PBEsol run on SrCaMg₅Ag (space group Pm) (remark: doubtful: the cell and its end members may not have kept one structure) finished: E_mix (ref. SrCaAg₆ and SrCaMg₆, both Pmm2) = -26.85 meV per atom
HSE06 run on SrCaMg₂Ag₄ (space group Pmm2) (remark: doubtful: it includes the strain energy of another functional's geometry) finished: E_mix (ref. SrCaAg₆ and SrCaMg₆, both Pmm2) = -97.21 meV per atom
MS1 run on SrCaMg₄Ag₂ (space group Pmm2) (remark: doubtful: it includes the strain energy of another functional's geometry) finished: E_mix (ref. SrCaAg₆ and SrCaMg₆, both Pmm2) = -127.6 meV per atom